1. cubic CuRh2O4, Se_O center, 1 of 16 replaced: HSE06 (remark: doubtful: the cell isn't fully relaxed) ΔE_sub 2.31 eV
2. SrAu2SiSe4 (I222): PET-OMat-S (machine-learned potential) E_f -0.70 eV per atom
3. Ba2MnNiAs2N (P1): PBEsol+DMFT largest long-lived d-shell local moment in the paramagnetic state 2.774 Bohr magnetons, largest unscreened (instantaneous) d-shell local moment 3.167 Bohr magnetons
4. CaS2O6 (R3): rVV10 (remark: without LO-TO splitting) top zone-centre optical mode 1141 cm^-1
5. MgNi2In (P4/mmm), Li substituting for Mg, 1 in 8: HSE06 (remark: doubtful: it relaxed to a cell whose proportions differ from the given one's by over 8%) N(E) within ~0.4 eV of EF 0.397 states/eV per atom
6. Cu8As (I4/mmm): MACE-MPA-0 (machine-learned potential) bulk modulus B0 124 GPa
7. ordered VMoGe1.5Si2.5 (Amm2), Zr_V center (next to 3 Ge and 7 Si), 1 of 6 replaced: HSE06 N(E) within ~0.4 eV of EF 0.265 states/eV per atom
8. LaAgOSe(100) surface (P4/nmm), thickness t = 4.1 Å: LDA calculated band gap Eg 1.07 eV
9. Co4Cu(0001) surface (R-3m), thickness t = 10.1 Å: r²SCAN work function 5.06 eV
10. Sc3PdAl3Si2 (P31m), Sn_Si center, 1 of 6 replaced: PBEsol (remark: doubtful: the average over energy may be far from the value at the Fermi level itself, and can even change the other way) N(E) within ~0.4 eV of EF 0.441 states/eV per atom
11. Mg2Cd4Se3S2Te (Cm): HSE06 V/N 27.9 Å3/atom
12. Pd2Ni (I4/mmm): LDA N(E) within ~0.2 eV of EF 1.668 states/eV per atom, average band velocity magnitude at EF 2.737 10⁵ m/s, spin polarization ratio near the Fermi energy -62.45 %, highest spin moment of any atom 0.822 Bohr magnetons